1. w-AlN(0001) capacitor (Ta(110) electrodes, shorted, V = 0), single-domain film of 8 cation layers, sharp interfaces, bcc Ta electrodes strained to the film lattice: r²SCAN+rVV10 (remark: this method missed its lab check; includes any change in the interface's bonding) change in electron Schottky barrier height on polarization reversal (P away from minus toward the electrode) -0.67 eV, thick-film-scaled ΔΦ_B for electrons (P away from electrode − P toward electrode) -0.65 eV, λ_eff -0.021 Å
2. w-Al0.67Sc0.33N(0001) capacitor (Al(111) electrodes, shorted, V = 0), 8 cation planes thick, ordered alloy with zigzag chains of the rarer cation, fcc Al strained to fit the film, abrupt single-domain model, with 1/3 O added for each outermost cation at its top interface, at the bottom electrode: PBEsol on r²SCAN+rVV10 geometries (remark: the same calculation in r2SCAN+rVV10 missed its lab check; an electrode reconstructed; includes any change in the interface's bonding) change in electron Schottky barrier height on polarization reversal (P away from minus toward the electrode) -0.06 eV
3. short-circuited VN(111)/wz-Al0.67Sc0.33N(0001)/VN(111) heterostructure with each electrode terminated by its V plane, t_FE = 8 cation layers, ordered alloy (minority-cation zigzag chains), B1-VN strained to match the FE, single domain, abrupt electrode/FE interfaces: spin-polarized r²SCAN+rVV10 on geometries relaxed without spin (remark: the same calculation in r2SCAN+rVV10 missed its lab check; an electrode reconstructed; includes any change in the interface's bonding) change in electron Schottky barrier height on polarization reversal (P away from minus toward the electrode) -0.88 eV
4. w-AlN(0001) capacitor (Pt(111) electrodes, shorted, V = 0), t_FE = 12 cation layers, Pt (FCC) strained to match the FE, single domain, abrupt metal/FE interfaces: r²SCAN+rVV10 (remark: this method missed its lab check; an electrode reconstructed; includes any change in the interface's bonding) change in electron Schottky barrier height on polarization reversal (P away from minus toward the electrode) 0.06 eV, thick-film-scaled ΔΦ_B for electrons (P away from electrode − P toward electrode) 0.06 eV, λ_eff 0.002 Å